With r2SCAN+rVV10 shifted to the HSE06 gap, we obtain for NdH2I [R-3m] a refractive index perpendicular to the c axis at 589 nm of 2.64 and a refractive index for 589 nm light polarised parallel to the c-axis of 2.47.

With r²SCAN, we obtain for Na2Tl3RuO6 [C2/m] a ΔEf of -1.08 eV atom⁻¹.

Calculations on Cs3US4 [P2/c] with r2SCAN+rVV10 yield an electron DOS effective mass of 20 m_e, an effective conduction band density of states (300 K) of 2.3e+21 cm⁻³, a CB1–CB2 separation within the CBM spin channel of 0.06 eV, a valence band DOS mass of 15 m_e, an effective DOS Nv (T = 300 K) of 1.5e+21 cm⁻³ and a spacing between the uppermost valence band and the next one of like spin of 0.44 eV.

With r2SCAN+rVV10, we obtain for AcIBrF [R3m] an average Bader charge of Ac of 2.25 e, an average Bader charge of I of -0.67 e, an average Bader charge of Br of -0.72 e and an average Bader charge of F of -0.86 e.